formula  symmetry  system  functional  result
AlHfBO5  P-1  -  DFT (r2SCAN)  total magnetic moment per atom 0.0 μB per atom
CaBeO2  P3121  temperature: 300  Boltzmann equation in the hybrid HSE06  κ_l,avg (HSE06, T = 300 K) 9.1 W/mK; smallest principal value of the HSE06 BTE lattice thermal conductivity tensor at 300 K 8.53 W/mK; anisotropy factor κ_lat(max)/κ_lat(min) at T = 300 K from the BTE with the HSE06 hybrid functional 1.19; average phonon broadening relative to mode frequency at 300 K from the BTE with the HSE06 hybrid functional 1.66 %; wave-like tunneling fraction of κ_L at 300 K from the Boltzmann transport equation with HSE06 5.30 %
Na4Li2CaPdSc2O8  P-1  -  r²SCAN+rVV10  E_f -2.4 eV atom⁻¹
ordered LiHf0.5Ti0.5IrGe0.5Si0.5  P-4m2  temperature: 900, bands: hse06, carriers: holes, doping: 19  phonons at Γ and the response to a field (r²SCAN)  ε_static as supplied to AMSET 27.2; effective energy of the polar optical phonons 32 meV
Bi2O2Se (bismuth oxyselenide)  I4/mmm  -  an optimally tuned hybrid (PBE-based)  tuned percentage of short-range HF exchange 20.6 %; quadratic spread of the Wannier function used to tune the functional 3.92 Å²
NaSrCaGeN3  C2/m  -  DFT (r2SCAN)  E_f -0.7 eV atom⁻¹
Rb2Te2  P-62m  -  r²SCAN+rVV10  E_f -1.0 eV atom⁻¹
Sc2ZrRu3  P4/mmm  -  DFT (r2SCAN)  total magnetic moment per atom 0.0 μB per atom
MgZr3Ni8  R3m  -  DFT (r2SCAN)  E_f -0.4 eV atom⁻¹
NaMgSb  P4/nmm  temperature: 900, bands: hse06, doping: 19  Boltzmann transport at a constant relaxation time (r²SCAN's bands fitted to HSE06's, with spin-orbit coupling)  CRTA Seebeck coefficient α at 900 K for 10¹⁹ cm⁻³ electron doping -451 μV/K; transport effective mass at an electron density of 10¹⁹ cm⁻³ and 900 K 0.47 m_0; Fermi surface complexity factor at an electron concentration of 10¹⁹ cm⁻³ and 900 K 3.7; peak thermoelectric power factor (PF) for electrons at 900 K with a constant relaxation time of 10 fs 58.9 μW/(cm K²); doping-optimised n-type power factor along the most favourable axis at 900 K for a 10 fs scattering time 72.3 μW/(cm K²); peak σS² along the most favorable axis relative to σS² along the least favorable axis at equal n-type doping (900 K) 2.2
In2SeS2 (0001)  R-3m  -  r²SCAN+rVV10  specific surface energy 0.1 J/m2
CaMgTe2 (01-11)  P-3m1  -  r²SCAN+rVV10  specific surface energy 0.7 J/m2
zinc-blende yttrium(III) nitride  -  wavelength: 266, thickness: 1000, diameter: 30, bias: 2, gap: HSE06, bands: semilocal  AMSET (on r²SCAN's bands)  electron mobility (μ_e) in the PD 53.3 cm2/V·s; μ_p in the photodiode 36.3 cm2/V·s
ZnV4O11  C2/m  -  hybrid DFT (HSE06)  calculated lowest direct bandgap 3.44 eV
TaNi2B2 (103)  I4/mmm  without spin polarization  DFT-PBEsol  E_vac − E_F 4.7 eV
Bi2TiO5  Cmc21  (310) surface  DFT (r2SCAN)  ionization potential 7.0 eV